Crystal  Space group  Method  Result
La2PdGe3  Fmmm  r²SCAN  bare intraband plasma frequency ħω_p 2.52 eV; smallest principal value of unscreened ħω_p 2.34 eV; lowest plasmon energy 13.41 eV; percentage of solar radiation absorbed by an opaque slab 51 %; daylight transmission at 10 nm thickness 27 %; spectral width of the hyperbolic regime 0.00 eV
Sr2CuTiS5  Cmc21  r²SCAN  electric field gradient (EFG) Vzz at copper nuclei -3.28 ×10²¹ V/m²; electric field gradient asymmetry η at the copper nucleus 0.88; magnitude of e²qQ/h at the Cu site 17.4 MHz; position of the highest-frequency peak in the copper NQR spectrum 9.77 MHz; electric field gradient (EFG) Vzz at titanium nuclei -3.88 ×10²¹ V/m²; electric field gradient asymmetry η at the titanium nucleus 0.28
ZnMnIrO6  P-31c  r²SCAN+U  ∂Eg/∂p -9.2 meV/GPa; theoretical slope of Eg versus the natural logarithm of volume 1.35 eV; theoretical hydrostatic deformation potential of the lowest direct gap (dE/d ln V) 1.12 eV; volume dependence of the magnetic moment, ∂ln m/∂ln V 0.30; bulk modulus −V(∂P/∂V) 147 GPa
HfTa5C6  C2/m  r²SCAN  absorptive part of the interband relative permittivity at 3 eV 5.4; absorptive part of the interband relative permittivity at 5 eV 17
ZrTa2Ga  Cmcm  r²SCAN  bare intraband plasma frequency ħω_p 4.38 eV; smallest principal value of unscreened ħω_p 2.61 eV; lowest plasmon energy 19.25 eV; −ε1/ε2 at 633 nm 0.04; percentage of solar radiation absorbed by an opaque slab 41 %; daylight transmission at 10 nm thickness 27 %
CaAu2SnSe4  I222  r²SCAN+rVV10  minimum gold–selenium bond distance d_min 2.43 Å; minimum tin–selenium bond distance d_min 2.56 Å; minimum calcium–selenium bond distance d_min 2.93 Å
La2PdCu5  Cmcm  r²SCAN  La 5d PDOS at EF (states/eV/La atom) 0.93; La 4f PDOS at EF (states/eV/La atom) 0.11; Pd 4d PDOS at EF (states/eV/Pd atom) 0.14; Cu 3d PDOS at EF (states/eV/Cu atom) 0.081
Li4PdCd  Cmcm  r²SCAN  density of states at the Fermi level 0.34 per eV per atom
Ba4RhGa3  Pmm2  r²SCAN  minimum rhodium–gallium bond distance d_min 2.48 Å; distance between nearest gallium atoms 2.60 Å; minimum barium–rhodium bond distance d_min 3.24 Å; minimum barium–gallium bond distance d_min 3.38 Å
CrSn2F6  C2/c  r²SCAN+U+rVV10  E_hull 127 meV/atom; crystal density 5.10 g cm⁻³; formation energy E_f calculated with spin–orbit coupling (SOC) -2.432 eV per atom
La2AgAl3  Cm  r²SCAN  density of states at the Fermi level 0.34 per eV per atom
Sc3CoIr2  Cmmm  r²SCAN  density of states at the Fermi level 0.22 per eV per atom
CeThSn6  P4/mmm  r²SCAN  minimum cerium–tin bond distance d_min 3.34 Å; distance between nearest tin atoms 3.34 Å; minimum thorium–tin bond distance d_min 3.35 Å
Pd5CuP  P4/mmm  r²SCAN  real part of the relative permittivity at 633 nm -4.4; imaginary part of the dielectric function at 633 nm 16
Li3BaCrN3  R-3  r²SCAN  electric field gradient (EFG) Vzz at lithium nuclei 0.103 ×10²¹ V/m²; electric field gradient asymmetry η at the lithium nucleus 0.94; magnitude of e²qQ/h at the Li site 0.099 MHz; position of the highest-frequency peak in the lithium NQR spectrum 0.057 MHz; electric field gradient (EFG) Vzz at barium nuclei -14.3 ×10²¹ V/m²; electric field gradient asymmetry η at the barium nucleus 0.00
EuNi5  P6/mmm  r²SCAN  electric field gradient (EFG) Vzz at europium nuclei 4.81 ×10²¹ V/m²; electric field gradient asymmetry η at the europium nucleus 0.00; magnitude of e²qQ/h at the Eu site 105 MHz; position of the highest-frequency peak in the europium NQR spectrum 31.5 MHz